Simulation summary

ZrTa5Mo6 in C2/m, neutral Ta vacancy (site 3 of 3), 24-atom cell by r2SCAN → D(E) averaged from about 0.4 eV below to about 0.4 eV above EF 0.960 states/eV per atom
TaV3Fe4P4 in Pm by optB86b-vdW → D(E) averaged from about 0.4 eV below to about 0.4 eV above EF 0.725 states/eV per atom
CrPd9Au2 in P4/mmm by r2SCAN (remark: not the ground state) → D(E) averaged from about 0.4 eV below to about 0.4 eV above EF 1.109 states/eV per atom, DOS spin polarization near EF 19.04 %, max. atomic spin moment ms 3.231 μ_B
kappa-Co3AlC, neutral missing C atom, calculated in a cell of 35 atoms by HSE06 → D(E) averaged from about 0.4 eV below to about 0.4 eV above EF 0.189 states/eV per atom, DOS spin polarization near EF 31.30 %, net spin magnetization integrated over the cell 23.64 μ_B, max. atomic spin moment ms 1.312 μ_B
NbRh in P2/m by r²SCAN+SOC → D(E) averaged from about 0.4 eV below to about 0.4 eV above EF 0.924 states/eV per atom
tetragonal La2Ru3CoGa4 in P-4m2 by vdW-DF3-opt1 → D(E) averaged from about 0.4 eV below to about 0.4 eV above EF 0.743 states/eV per atom
orthorhombic TaMo3Se8 in Pmm2 by LDA → D(E) averaged from about 0.4 eV below to about 0.4 eV above EF 0.331 states/eV per atom
cubic MnRu2As in Fm-3m, neutral Ru antisite on the Mn site, calculated in a cell of 32 atoms by r2SCAN → D(E) averaged from about 0.4 eV below to about 0.4 eV above EF 0.553 states/eV per atom, DOS spin polarization near EF 76.34 %, net spin magnetization integrated over the cell 28.82 μ_B, max. atomic spin moment ms 3.718 μ_B